Simulation summary

Calculations on O-deficient, N-doped monoclinic Hf₀.₅Zr₀.₅O₂ (P21/c), 3.12% of anion sites holding N and 1.56% of O sites empty for charge neutrality (epitaxially strained to the (001) plane of the polar phase at +2% biaxial strain, in its own lowest-energy orientation, single Hf₁₆Zr₁₆O₆₁N₂ SQS) with r²SCAN+rVV10 yield a mean Born effective charge of Hf of 5.13 e, a mean Born effective charge of Zr of 5.23 e, a mean Born effective charge of O of -2.62 e and a mean Born effective charge of N of -3.14 e.

Calculations on a selenium atom occupying an oxygen lattice site in α-quartz SiO₂ in P3₂21, No. 154 (charge +1, spin 1/2, about C1 symmetry, nucleus: O with 2 Si at 1.62 to 1.63 Å, 3.25 Å from the atom with the most spin) with r²SCAN on HSE06 geometries yield a quadrupole coupling eQVzz/h of ¹⁷O of -5.00 MHz and a net spin on the atom (in its Voronoi cell) of 0.026 electrons.

With CCSD(T)//ωB97X-D3(BJ), we obtain for the gas-phase DEA reaction BH₂F + e⁻ → BH₂⁻ + F (remark: not checked against measurements; a ground state's spin is unsure) a thermochemical threshold energy at 0 K of 7.01 eV.

Calculations on a substrate-free (001) film of beta-Ga₂O₃ (C2/m) made up of 6 cationic layers (planes indexed in a 12.2 × 3.0 × 5.8 Å lattice, strained by -2% along both in-plane axes, bare surfaces) with r²SCAN+rVV10 (remark: not checked against measurements; the k-mesh can miss a band edge) yield an ionisation energy (mean of both faces) of 7.12 eV, an electron affinity (mean of both faces) of 5.58 eV and a computed band gap (counting any surface states) of 1.54 eV.

With r²SCAN-D4//PBE0-D3(BJ), we obtain for the gas-phase reaction WCl2(OiPr)4 → WCl(OiPr)4 + Cl a bond dissociation enthalpy at 298 K of 355.3 kJ/mol.

With HISS, we obtain for a cobalt interstitial defect in alpha-Al₂O₃ in R3̄c, No. 167 (spin magnetic moments of 0 and 1 μB in charge states +3 and +2, respectively, metastable in charge state +2) (remark: such values missed their lab check) a relaxation energy (charge +3, from the geometry of charge +2) of 1.61 eV, a Huang Rhys factor (charge +3, from the geometry of charge +2) of 20, an effective phonon energy (charge +3, along the +3/+2 configuration coordinate) of 76 meV, a relaxation energy (charge +2, from the geometry of charge +3) of 1.71 eV, a Huang Rhys factor (charge +2, from the geometry of charge +3) of 21 and an effective phonon energy (charge +2, along the +3/+2 configuration coordinate) of 75 meV.

With LC-ωPBE-D3(BJ)/SMD//B3LYP-D4, we obtain for the aqueous cleavage of the Si-O bond of Si(CH3)2-O in the ring Si(CH3)2O(SiH2O)2 (a cluster model of a low-k organosilicate) by F⁻ (explicit solvation by 3 further H2O, 1 mol dm⁻³ etchant, by an associative mechanism) (remark: this method missed its lab check) a Gibbs energy of the reactant complex relative to the separated reactants (25 °C) of 39.8 kJ/mol, a Gibbs energy of the first transition state relative to the separated reactants (Si-F forms, 25 °C) of 70.9 kJ/mol, a Gibbs energy of the intermediate relative to the separated reactants (adduct, 25 °C) of 64.9 kJ/mol, a Gibbs energy of the second transition state relative to the separated reactants (Si-O breaks, 25 °C) of 74.7 kJ/mol and a Gibbs energy of the product complex relative to the separated reactants (25 °C) of 41.8 kJ/mol.

Calculations on a niobium substitutional in Ge (total spin moment of 1 μB in the 0 charge state and 2 μB in the -1 charge state) with HISS (remark: this method missed its lab check) yield a transition level above valence band (0/-1) of 0.27 eV and a transition level below conduction band (0/-1) of 0.79 eV.

Calculations on gas-phase CF₃SF₅ fragmenting into SF₅CF₂ and atomic fluorine (parent molecule: trifluoromethylsulfur pentafluoride) with B2GP-PLYP-D3(BJ)//ωB97X-D3(BJ) (remark: not checked against measurements) yield a bond dissociation energy at 0 K of 5.12 eV.

Calculations on the gas-phase oxidative addition Ru(chd)(CO)2 + NH3 → RuH(NH2)(chd)(CO)2 (chd: 1,3-cyclohexadiene) with ωB97X-D3(BJ) yield a reaction entropy at 298 K and 1 bar of -145.6 J/(mol K) and a zero-point contribution to the reaction enthalpy of 1.8 kJ/mol.

With r²SCAN ΔSCF on r²SCAN+rVV10 geometries, we obtain for a C atom (in C4H9O; bonded to 2 H and 2 C; one of 2 alike) of reacted butanal (turned into C4H9O (with H from the slab, on Si)) on silicon (100) surface in the 2×1 reconstruction with one hydrogen atom bonded to each dimer atom (surface coverage 0.85 nm⁻²) (remark: other products may be lower) a core-level C 1s binding energy (from the vacuum level of the adsorbate-free surface, calibrated to one measured line) of 289.22 eV.

Calculations on an O atom (bonded to 2 Ti at 1.99 to 2.14 Å and 2 Zr at 2.17 to 2.23 Å; 1.8 Å into the monoclinic ZrO2(010) from the electrode's outer plane) in a stack of m-phase ZrO₂(010) film between TiN(001) contacts with 5.5 added oxygen atoms per square nanometer with r²SCAN ΔSCF (remark: atoms' shifts narrowly missed their lab check; one small model of the interface; the shift's zero is unsure by a few tenths of an eV) yield a core-level O 1s binding-energy shift (relative to the mean line 3 to 5.5 Å from the metal in the monoclinic ZrO2(010)) of -0.31 eV.